First-principles data

We ran DFT-r2SCAN on H₇KMg₂Rb₂ (space group I4/mmm) and found that its electron effective mass is 0.83 m_e.